Au6Cs2LiSc (Fm-3m) by DFT-HSE06 => calculated E_gap 0.00 eV
Bi2MnNiO6 (I4/m) by DFT-PBE => calculated E_gap 0.45 eV